Formula	Symmetry	Theory	Result
Li4MnV3O8	C2/m	r2SCAN+U	E_f -2.39 eV/atom
BaSrPt₂Ga₂	P-3m1	DFT-r2SCAN	reflectivity at 450 nm 50 %; reflectivity at 550 nm 55 %; reflectivity at 633 nm 49 %; reflectivity at 650 nm 49 %
ErPSe4	P-1	r2SCAN+rVV10	in-plane conduction-band effective mass 0.56 m_e; conduction-band density-of-states effective mass 1.2 m_e; effective density of states in the conduction band at room temperature 3.5e+19 per cm³; energy offset of the second conduction band from the first 0.61 eV; valence-band hole effective mass 1.5 m_e; hole eff. mass (in-plane) 1.4 m_e
CuInZrTeSe₂	Cmcm	r2SCAN+rVV10	L* value 72; CIELAB a* 1; yellowness (b*) 2; chroma C* 2